Formula	Symmetry	Functional	Remark	Energy of mixing from VSn and TaSn in the I4/mmm structure [meV/atom]
Ta3VSn4	Amm2	r²SCAN+SOC	doubtful: it includes the strain energy of another functional's geometry	21.05